Calculations on Si substituting for Al in Al3Co (space group Pm-3m) (substitution level 1/24) with DFT (PBEsol) yield a unit cell dimension a of 3.756 Å, an average nearest-neighbor distance at the 12-coordinate dopant site of 2.633 Å and a ΔV_atom/V_atom of -0.538 %.
Calculations on Sb substituting for Ge in GeSi5 (space group P-3m1) (substitution level 1/6) with PET-OMAD-S (machine-learned potential) yield a ΔE_sub of 0.94 eV.
With DFT (r2SCAN), we obtain for Ga substituting for Ge (site 1 of 2) in ordered TiGe0.5Si1.5 (space group P2) (substitution level 1/6) a mean density of states in a window of roughly ±0.4 eV centred on EF of 0.363 states/eV per atom.
With DFT-LDA, we obtain for a 2D form of Al4PN3 (remark: doubtful: it includes the strain energy of another functional's geometry) an E_mix (reference: AlN and AlP sheets of the same type) of 174.9 meV per atom.